crystal & symmetry & system & method & remark & result \\
\hline
BaPZn & - & (010)-cut slab, about 12 Å thick (on the ordered crystal's own axes), with Hg for the outermost Zn & HSEsol & - & conduction band minimum below the vacuum level 3.03 eV \\
monoclinic AuNiSn6 & No. 12 & Sn-site As (site 3 of 4), 1 in 24 & r²SCAN & doubtful & energy of substitution -0.14 eV \\